Computed values

hexagonal Na3Sr3AsSb2 [#189], 6 GPa by vdW-DF2 -> average volume per atom 27.7 Å^3/atom
AlSb [F-43m], +2% biaxial strain in the (111) plane, other dimensions held by HSE06 -> calculated VBM–CBM gap 1.53 eV [experimental value: unstrained AlSb (zincblende, F-43m): band gap 1.62 eV]
orthorhombic WAu3 [#47] by r2SCAN -> average volume per atom 17.0 Å^3/atom
orthorhombic Zn2Hg2SeTe3 [#25] by r2SCAN -> average volume per atom 30.3 Å^3/atom
monoclinic LuB [#11] by PBEsol -> DOS within ~0.4 eV of EF 0.583 states/eV per atom, highest Γ-point phonon frequency of the simulation cell 958.6 1/cm
orthorhombic AgInTeSe [#24] by OFR2 -> average volume per atom 30.1 Å^3/atom
orthorhombic VRh [#63] by TM -> DOS within ~0.4 eV of EF 0.897 states/eV per atom
rhombohedral GaAl4AsSb4 [#160], under biaxial strain of -1.5% in the (0001) plane by r2SCAN -> strain energy Es 5.061 meV atom⁻¹, average in-plane normal stress (+ tensile, − compressive) -1.966 GPa